{"compound": "SrSi2", "space_group": "P4332", "system": "(001) surface, 4.9 Å film", "method": "DFT-r2SCAN", "mean distance to the nearest neighbour [Å]": 2.609, "distance between the film's outermost nuclei [Å]": 3.501, "shortest distance between two atoms [Å]": 2.322}
{"compound": "Sn4Ni3", "space_group": "No. 12", "system": "(001) face, film thickness 15.3 Å", "method": "DFT-PBE", "mean distance to the nearest neighbour [Å]": 2.581, "distance between the film's outermost nuclei [Å]": 13.34, "shortest distance between two atoms [Å]": 2.488}
{"compound": "BaSbCl", "space_group": "No. 9", "system": "(010) face, film thickness 5.3 Å", "method": "DFT-PBE", "remark": "doubtful: the cells may differ in a second way, such as a distortion that only some of them made, so their differences needn't come from the stated change", "mean distance to the nearest neighbour [Å]": 2.959, "distance between the film's outermost nuclei [Å]": 7.065, "shortest distance between two atoms [Å]": 2.926}
{"compound": "ordered Ga0.5Al0.5Sb", "space_group": "No. 160", "system": "(11-20) face, film thickness 4.3 Å", "method": "DFT-PBEsol", "mean distance to the nearest neighbour [Å]": 2.613, "distance between the film's outermost nuclei [Å]": 2.789, "shortest distance between two atoms [Å]": 2.601}